We ran PET-MAD-S 1.6 (machine-learned potential) on ω-Ti (remark: without LO-TO splitting) and found that its top optical phonon is 217 cm-1.
We ran DFT-LDA on ordered In₀.₂₅Al₀.₇₅Sb (space group R3m, #160) and found that its volume is 29.7 Å³/atom.
We ran MACE-MPA-0 (machine-learned potential) on NaIn₂I₃ (space group Immm, #71) and found that its bulk modulus is 15 GPa.
We ran DFT (PBEsol) on Ba2YAu5S6 (space group C2/m) and found that its transverse speed of sound in a polycrystal is 1.489 km/s and its elastic Debye temperature is 177.5 K.
We ran rVV10 on Ti₃S₂Se₄ (space group P3̄m1, #164) (remark: without LO-TO splitting) and found that its top optical phonon is 344 cm-1.
When Mg2ZnTe3 (space group Cc) is calculated with PET-OMat-S (machine-learned potential) (remark: without LO-TO splitting), the top optical phonon is 256 cm-1.
We ran DFT (PBEsol) on Zr₃ScFe₂Pd₂ (space group I4mm, #107) and found that its energy of mixing from Zr2FePd and Sc2FePd in the P4/mmm structure is -6.915 meV/atom, its Poisson's ratio (Hill average) is 0.375, its longitudinal speed of sound in a polycrystal is 4.932 km/s, its transverse speed of sound in a polycrystal is 2.207 km/s and its elastic Debye temperature is 290.7 K.
When Sn₅SSe₃Te (space group R3m, #160) is calculated with r2SCAN meta-GGA (remark: without LO-TO splitting), the top optical phonon is 205 cm-1.
We ran r2SCAN meta-GGA on ordered In₀.₇₅Al₀.₂₅As (space group Pm, #6) and found that its volume is 27.0 Å³/atom.
We ran r2SCAN meta-GGA on GaVO4 (space group Cmcm) (remark: doubtful) and found that its mean electron mass is 3.37 m_e.
When RhCuAl₂ (space group P4/mmm, #123) is calculated with r2SCAN meta-GGA, the volume is 13.1 Å³/atom.
We ran vdW-DF-cx on Ba₂SeF₂ (space group I4/mmm, #139) and found that its calculated smallest direct gap is 2.921 eV.